Calculated properties

According to RPBE ΔSCF on r2SCAN+rVV10 geometries, an I atom (bonded to Ti, and to Ti of the surface; one of 4 alike) of intact adsorbed TiI4 on clean (001)-oriented C54 TiSi2 surface (coverage 0.64 per nm²) (remark: not checked against measurements; the thin slab distorts; the surface is metastable, as it has a lower form; partly dissociated, with a bond stretched by over 18%) has a core-level I 3d5/2 binding-energy shift (relative to I bonded to Ti in gaseous titanium tetraiodide, after adding the adsorbate-free surface's work function) of -2.79 eV.